Calculated properties

| formula | space group | system | functional | interatomic distance from F to each of its 2 nearest Ga among the neighbours of F and of its original site [Å] | F–Ga stretching force constant for the 2 nearest Ga atoms among the neighbors of F and of its initial site [eV/Å²] | fluorine–gallium separation for the 3rd to 4th closest Ga atoms in the combined coordination environment of F and its starting site [Å] | k_stretch(F–Ga) for the 3rd–4th closest Ga to F among those adjacent to it or to its initial site [eV/Å²] |
|---|---|---|---|---|---|---|---|
| zinc-blende GaP | F-43m | point defect F_P, net charge +2, off-centre F in the optimised geometry | r²SCAN | 2.07 | 1.4 | 3.26 | -0.5 |